Within r2SCAN + Boltzmann transport, Ca2Pt2Cd intermetallic (Immm, No. 71) (remark: this method missed its lab check) is found to have an electron mean free path at 295 K, as ρλ over the phonon-limited resistivity (along a) of 13.1 nm, an electron mean free path at 295 K, as ρλ over the phonon-limited resistivity (along b) of 13.4 nm, an electron mean free path at 295 K, as ρλ over the phonon-limited resistivity (along c) of 15.3 nm, a current-weighted electron mean free path at 295 K (along a) of 14.1 nm, a current-weighted electron mean free path at 295 K (along b) of 14.4 nm and a current-weighted electron mean free path at 295 K (along c) of 16.6 nm.
tetragonal MoB was studied in r2SCAN + Boltzmann transport (remark: this method missed its lab check), where its electron mean free path at 295 K, as ρλ over the phonon-limited resistivity (along a) equals 7.69 nm, its electron mean free path at 295 K, as ρλ over the phonon-limited resistivity (along c) equals 8.57 nm, its current-weighted electron mean free path at 295 K (along a) equals 8.35 nm and its current-weighted electron mean free path at 295 K (along c) equals 9.06 nm.